| Crystal | Space group | Method | Remark | B/G | v_l [km/s] | Shear wave velocity [km/s] | Mean sound velocity v_m [km/s] | T_D [K] | Amorphous limit of the lattice thermal conductivity [W/mK] |
|---|---|---|---|---|---|---|---|---|---|
| MnMg3Cl8 | R-3m | r2SCAN+U+rVV10 | - | 1.75 | 4.06 | 2.31 | 2.57 | 272 | 0.61 |
| Ir2RhMo | Ama2 | r²SCAN | metallic, and in good metals electrons carry most of the heat | 1.87 | 5.88 | 3.28 | 3.65 | 449 | 1.2 |
| Ni3O4 | C2/m | r2SCAN+U | - | 1.97 | 6.89 | 3.79 | 4.22 | 587 | 1.8 |
| Cs2SnI6O18 | R-3 | r²SCAN | - | 1.30 | 3.19 | 1.96 | 2.17 | 249 | 0.59 |
| Zr5Pb3As | P63/mcm | r²SCAN | metallic, and in good metals electrons carry most of the heat | 1.64 | 4.55 | 2.64 | 2.93 | 310 | 0.69 |
| Sr6GeO8 | Fm-3m | r²SCAN | - | 1.66 | 6.04 | 3.49 | 3.88 | 451 | 1.1 |
| ZnIr3Sr2Ge4 | P-4m2 | r²SCAN | metallic, and in good metals electrons carry most of the heat | 3.99 | 4.02 | 1.74 | 1.97 | 219 | 0.58 |
| Na4TeO5 | P-1 | r²SCAN | - | 1.45 | 5.54 | 3.32 | 3.68 | 476 | 1.3 |
| SnPd2Mg | Fm-3m | r²SCAN | metallic, and in good metals electrons carry most of the heat | 3.06 | 4.53 | 2.16 | 2.43 | 283 | 0.75 |
| ReUB4 | Pbam | r²SCAN | metallic, and in good metals electrons carry most of the heat | 1.17 | 6.57 | 4.15 | 4.57 | 625 | 1.7 |
| antiperovskite SnBa3O | Pm-3m | r2SCAN+rVV10 | - | 1.46 | 3.79 | 2.27 | 2.51 | 235 | 0.46 |
| BiY3O7 | Cmcm | r²SCAN | - | 1.90 | 6.46 | 3.59 | 4.00 | 497 | 1.3 |
| Mo4NbHf | Cmmm | r²SCAN | metallic, and in good metals electrons carry most of the heat | 2.17 | 5.68 | 3.03 | 3.39 | 394 | 1.0 |
| Ruddlesden-Popper Mn2Sr3O7 | - | r2SCAN+U | - | 1.58 | 7.10 | 4.15 | 4.61 | 598 | 1.6 |
| AgLaBaSe3 | Cmcm | r2SCAN+rVV10 | - | 2.28 | 3.46 | 1.82 | 2.04 | 198 | 0.42 |
| Bi3FeZr5 | P-62m | r²SCAN | metallic, and in good metals electrons carry most of the heat | 1.79 | 4.41 | 2.49 | 2.77 | 295 | 0.67 |
| Al3Ru4Cr | I4/mmm | r²SCAN | metallic, and in good metals electrons carry most of the heat | 1.97 | 6.91 | 3.80 | 4.24 | 535 | 1.5 |
| Sc4Zr3O12 | P-1 | r²SCAN | - | 2.43 | 7.88 | 4.06 | 4.55 | 596 | 1.7 |
| AuPdLaGe2 | P4/nmm | r²SCAN | metallic, and in good metals electrons carry most of the heat | 2.64 | 4.16 | 2.09 | 2.34 | 256 | 0.63 |
| Ni2ScAsO6 | R3 | r2SCAN+U | - | 1.98 | 7.88 | 4.33 | 4.82 | 664 | 2.0 |
| FeHf2Si | Cmcm | r²SCAN | metallic, and in good metals electrons carry most of the heat | 1.92 | 4.72 | 2.62 | 2.92 | 341 | 0.86 |
| EuI2 | Pnma | r2SCAN+rVV10 | - | 1.96 | 2.49 | 1.37 | 1.53 | 132 | 0.25 |
| Ti4VZn5 | Pmmm | r²SCAN | metallic, and in good metals electrons carry most of the heat | 1.71 | 5.72 | 3.27 | 3.64 | 439 | 1.1 |
| PtSr4AsO | I4mm | r2SCAN+rVV10 | metallic, and in good metals electrons carry most of the heat | 1.90 | 3.98 | 2.22 | 2.47 | 246 | 0.53 |
| CuSc2As2 | P63/mmc | r²SCAN | metallic, and in good metals electrons carry most of the heat | 1.76 | 5.67 | 3.22 | 3.58 | 406 | 0.98 |
| CuSrBaS3 | Cmcm | r2SCAN+rVV10 | metallic, and in good metals electrons carry most of the heat | 2.41 | 3.63 | 1.88 | 2.10 | 213 | 0.48 |
| C14H12N2O6Zn | C2/c | r2SCAN+rVV10 | - | 2.96 | 4.72 | 2.28 | 2.56 | 364 | 1.2 |
| MgRuIr2Ga4 | R-3m | r²SCAN | metallic, and in good metals electrons carry most of the heat | 3.17 | 4.69 | 2.21 | 2.49 | 305 | 0.86 |
| PbSr2O4 | Pbam | r²SCAN | - | 2.10 | 5.02 | 2.71 | 3.02 | 359 | 0.93 |
| AuAgCu4 | F-43m | r²SCAN | metallic, and in good metals electrons carry most of the heat | 3.20 | 4.21 | 1.98 | 2.23 | 278 | 0.80 |
| SnMnCu2TeSe3 | Cm | r2SCAN+rVV10 | - | 2.92 | 3.95 | 1.91 | 2.15 | 220 | 0.51 |
| MgY4Se5 | I4/m | r²SCAN | metallic, and in good metals electrons carry most of the heat | 2.15 | 4.81 | 2.58 | 2.88 | 300 | 0.68 |